Calculated properties

Q: What does r²SCAN give for MgZrGa2 [P4/mmm]?
A: The shear modulus is 66 GPa and the Young's modulus is 160 GPa.

Q: What does r²SCAN give for Heusler ScCu2In [Fm-3m]?
A: The density is 7.40 g/cm³, the energy above competing phases is 9 meV/atom, the cohesive energy is 3.91 eV/atom and the states at Fermi level is 0.36 per eV per atom.

Q: What does r²SCAN+rVV10 give for ZnGeP2(110) (I-42d) deposited on CaCN2(01-12) (R-3m)?
A: The work of separation is 0.931 J/m², the shortest distance across is 2.13 Å and the interface dipole is 2.40 eV.

Task: estimate the HSE06 + SOC result for the GaAs1−xSbx (x = 0.4375)–GaAs1−xSbx (x = 0.625) heterointerface, pseudomorphic on InP(001).
Answer: electron barrier from the first layer into the second 0.109 eV, hole barrier from the first layer into the second -0.151 eV, calculated first layer's gap 0.690 eV and calculated second layer's gap 0.648 eV

Q: What does r²SCAN+rVV10 give for Fm-3m ZrO2(111) on R-3m KYS2(0001)?
A: The work of separation is 0.216 J/m², the shortest distance across is 2.88 Å and the interface dipole is 1.24 eV.

Task: estimate the HSE06 + SOC result for the Si1−xGex (x = 0.28125)–Si1−xGex (x = 0.34375) heterointerface, pseudomorphic on Si0.75Ge0.25(001).
Answer: electron barrier from the first layer into the second 0.0440 eV, hole barrier from the first layer into the second -0.0643 eV, calculated first layer's gap 1.02 eV and calculated second layer's gap 0.996 eV

Q: What does r²SCAN+rVV10 give for MgCN2(11-20) (R-3m) deposited on InN(10-10) (P63mc)?
A: The work of separation is 1.08 J/m², the shortest distance across is 2.09 Å and the interface dipole is -0.265 eV.

Task: estimate the r²SCAN+rVV10 result for P21/c MoO2(10-1) on F-43m BAs(110).
Answer: shortest distance across 1.42 Å and interface dipole -0.540 eV

Q: What does r²SCAN+rVV10 give for NiAs(10-11) (P63/mmc) deposited on W2C(101) (Pbcn), fit 2?
A: The work of separation is 3.69 J/m², the shortest distance across is 1.92 Å and the contact potential is 0.558 eV.

Task: estimate the HSE06 + SOC result for Mg0.125Zn0.875O/Cd0.0625Zn0.9375O on GaN(0001) (remark: this method failed a lab check: barrier for holes).
Answer: hole barrier from the first layer into the second -0.129 eV

Task: estimate the r²SCAN+rVV10 result for ZrAl3(001) (I4/mmm) deposited on FeSi(100) (P213).
Answer: shortest distance across 2.24 Å and interface dipole -0.451 eV

Q: What does HSE06 give for SrGeSe2 [Pmc21]?
A: The complexity factor of the electrons in HSE06 is 1.2, the electron mass in HSE06, in the lightest direction is 0.24 mₑ, the electron mass in HSE06, in the heaviest direction is 0.42 mₑ, the least vertical distance from the electrons' band to the next, near its edge, in HSE06 is 0.42 eV, the assured complexity factor of the electrons in HSE06 is 1.2 and the assured density-of-states mass of the electrons in HSE06 is 0.36 mₑ.